| crystal | case | method | remark | ground-state partial charge on Co from Bader analysis [e] | atoms-in-molecules (AIM) charge on Co with the core vacancy present and its charge counted [e] | difference between the highest and lowest initial-state Co 2p3/2 shifts of like atoms [eV] |
|---|---|---|---|---|---|---|
| bare CoSi2(111), ending in a Si-Co-Si trilayer | surface Co atom (bonded to 7 Si, and to Si of the adsorbate; 0.5 Å below the adsorbate-free surface's top heavy atom; one of 2 alike) beside reacted Si2H6 (split into SiH3 (on Co) and SiH3 (on Co and Si)), coverage 0.91 per nm² | r2SCAN on r2SCAN+rVV10 geometries | other products may be lower | -1.19 | -0.86 | 0.17 |